First-principles data

Cu4Sn2S2TeSe3 in P1 / DFT-r2SCAN / density 5.536 g/cm³ / mean distance to the nearest neighbour 2.377 Å / lattice constant a 6.625 Å / lattice constant b 6.914 Å / lattice constant c 6.938 Å / mean distance from Se to its 4 nearest neighbours 2.460 Å
rhombohedral Ge$_2$Bi$_2$S$_5$ in R3m / r2SCAN+rVV10 / density 5.577 g/cm³ / mean distance to the nearest neighbour 2.647 Å / lattice constant a 3.880 Å / lattice constant c 49.58 Å / mean distance from the S site to its first shell of neighbours 2.787 Å